Computed values

Bi2Ca3Te6 (R-3m); r2SCAN+rVV10; crystal density: 5.88 g/cm³; energy relative to competing phases: 15 meV/atom; cohesive energy E_c: 3.59 eV/atom
SrP3 (C2/m); r2SCAN+rVV10; crystal density: 3.40 g/cm³; energy relative to competing phases: -43 meV/atom; cohesive energy E_c: 3.95 eV/atom
Pr3GaTe2 (Fddd); r2SCAN+rVV10; crystal density: 6.55 g/cm³; energy relative to competing phases: 16 meV/atom; N(E_F): 0.26 per eV per atom
PdTc2Zr3 (P4/mmm); DFT-r2SCAN; crystal density: 8.87 g/cm³; energy relative to competing phases: -17 meV/atom; cohesive energy E_c: 6.19 eV/atom; N(E_F): 0.34 per eV per atom
CsCuO (Cmcm); r2SCAN+U; crystal density: 4.53 g/cm³; energy relative to competing phases: -55 meV/atom
titanium triselenide (TiSe3) (P2_1/m); vdW-DF-cx; crystal density: 5.72 g/cm³; energy relative to competing phases: 1 meV/atom; N(E_F): 0.30 per eV per atom
Tl2ZnSnTe4 (I-42m); DFT-r2SCAN; crystal density: 6.99 g/cm³; energy relative to competing phases: 4 meV/atom; cohesive energy E_c: 2.63 eV/atom
Cd2Zn2SeS3 (C2); r2SCAN+rVV10; crystal density: 4.84 g/cm³; energy relative to competing phases: 20 meV/atom; cohesive energy E_c: 3.09 eV/atom
PbSnS2 (Pmc21); r2SCAN+rVV10; crystal density: 6.42 g/cm³; energy relative to competing phases: -2 meV/atom; cohesive energy E_c: 3.78 eV/atom [measured: PbSnS2 (teallite, GeS type, Pnma): density 6.501 g/cm³ (298 K, X-ray diffraction)]
CaSc4Rh5 (P4/mmm); DFT-r2SCAN; crystal density: 7.12 g/cm³; energy relative to competing phases: -3 meV/atom; cohesive energy E_c: 5.47 eV/atom; N(E_F): 0.28 per eV per atom
Ni5Co3 (Cmmm); DFT-r2SCAN; crystal density: 9.19 g/cm³; energy relative to competing phases: 17 meV/atom; cohesive energy E_c: 4.68 eV/atom; N(E_F): 0.80 per eV per atom
SiSb (C2/m); r2SCAN+D4; crystal density: 4.40 g/cm³; energy relative to competing phases: 102 meV/atom
PtGeTe (P2_13); r2SCAN+rVV10; crystal density: 10.64 g/cm³; energy relative to competing phases: 24 meV/atom; cohesive energy E_c: 4.71 eV/atom
Ni2ScSi2 (I4/mmm); DFT-r2SCAN; crystal density: 5.29 g/cm³; energy relative to competing phases: -36 meV/atom; cohesive energy E_c: 5.34 eV/atom; N(E_F): 0.68 per eV per atom
GaMgH5 (Pnma); r2SCAN+rVV10; crystal density: 2.03 g/cm³; energy relative to competing phases: 64 meV/atom; cohesive energy E_c: 2.42 eV/atom
dysprosium oxysulfate (Dy2O2(SO4)) (C2/c); DFT-r2SCAN; crystal density: 7.16 g/cm³; energy relative to competing phases: -65 meV/atom
GaRh4Ge3 (R3); DFT-r2SCAN; crystal density: 10.15 g/cm³; energy relative to competing phases: 57 meV/atom; cohesive energy E_c: 5.07 eV/atom; N(E_F): 0.61 per eV per atom
Ti2Li4O5 (Cmmm); DFT-r2SCAN; crystal density: 3.34 g/cm³; energy relative to competing phases: 45 meV/atom; cohesive energy E_c: 5.31 eV/atom; N(E_F): 0.20 per eV per atom
sodium yttrium sulfide (NaYS2) (R-3m); r2SCAN+rVV10; crystal density: 3.27 g/cm³; energy relative to competing phases: -150 meV/atom; cohesive energy E_c: 5.06 eV/atom
ilmenite-type MgSnO3 (R-3); DFT-r2SCAN; crystal density: 5.62 g/cm³; cohesive energy E_c: 5.01 eV/atom
ZrPdF6 (R-3); DFT-r2SCAN; crystal density: 4.20 g/cm³; energy relative to competing phases: 40 meV/atom; cohesive energy E_c: 4.90 eV/atom
HoKO2 (R-3m); r2SCAN+rVV10; crystal density: 6.29 g/cm³; energy relative to competing phases: -164 meV/atom [measured: density 6.11 g/cm³ (α-NaFeO2 type, powder, directly measured, not X-ray density)]
GaPr4Ge3 (Pmm2); DFT-PBEsol; crystal density: 7.02 g/cm³; energy relative to competing phases: 3 meV/atom; N(E_F): 0.89 per eV per atom
W5Nb4 (I4/mmm); DFT-r2SCAN; crystal density: 14.25 g/cm³; N(E_F): 0.533 per eV per atom
NaSn3Se4 (Cmmm); r2SCAN+rVV10; crystal density: 5.66 g/cm³; cohesive energy E_c: 3.41 eV/atom; N(E_F): 0.49 per eV per atom
α-copper indium selenide; r2SCAN+rVV10; crystal density: 5.76 g/cm³; energy relative to competing phases: -33 meV/atom; cohesive energy E_c: 3.57 eV/atom [measured: density 5.77 g/cm³ (chalcopyrite), cohesive energy 3.239 eV per atom (mass spectrometry)]
MnNiLiO4 (Imma); DFT-r2SCAN; crystal density: 4.62 g/cm³; energy relative to competing phases: 10 meV/atom; cohesive energy E_c: 4.78 eV/atom
MgTb2Ge2 (P4/mbm); DFT-r2SCAN; crystal density: 7.21 g/cm³; energy relative to competing phases: -29 meV/atom; N(E_F): 0.26 per eV per atom
ordered InAs0.25P0.75 (Amm2); r2SCAN+rVV10; crystal density: 4.98 g/cm³; energy relative to competing phases: 4 meV/atom; cohesive energy E_c: 3.38 eV/atom
Hg2AsI2 (P2_1/c), without spin polarization; r2SCAN+rVV10; crystal density: 7.80 g/cm³; cohesive energy E_c: 1.70 eV/atom
ZnCd2Te2Se (Cmc2_1); r2SCAN+rVV10; crystal density: 5.74 g/cm³; energy relative to competing phases: 30 meV/atom; cohesive energy E_c: 2.60 eV/atom
cubic GeTe (Fm-3m); r2SCAN+rVV10; crystal density: 6.33 g/cm³; cohesive energy E_c: 3.30 eV/atom [measured: density 6.19 g/cm³ (β, cubic); GeTe (R3m): cohesive energy 589 kJ/mol, or 3.05 eV per atom (heats of formation)]